Calculated properties

compound	case	functional	remark	lower limit of log10 of the uptake rate on oxidised Cu over that on SiO2 (150 °C)	lower limit of log10 of the uptake rate on oxidised Cu over that on SiO2 (250 °C)	lower limit of log10 of the uptake rate on oxidised Cu over that on SiO2 (350 °C)	upper limit of log10 of the uptake rate on oxidised Cu over that on SiO2 (150 °C)	upper limit of log10 of the uptake rate on oxidised Cu over that on SiO2 (250 °C)	upper limit of log10 of the uptake rate on oxidised Cu over that on SiO2 (350 °C)
natively oxidized Cu (modeled by Cu₂O(100), 5.6 μ-OH/nm²) vs amorphous SiO₂ (4.1 OH/nm²)	initial uptake of Mo(C6H6)2 with no inhibitor, precursor at 10 Pa	transition-state theory on r2SCAN+rVV10 (no better than guessing on published processes)	this method missed its lab check on sticking probabilities; first steps on ideal surfaces, not a film's selectivity; one patch of a glass that a learned potential made; the limits are for a further step that takes 1 s or no time; the slab has a lower form; this approach missed its lab check on selectivity; uptake on SiO2 may be too low; uptake on oxidised Cu may be too low	-6.7	-5.2	-4.4	-1.5	1.6	3.7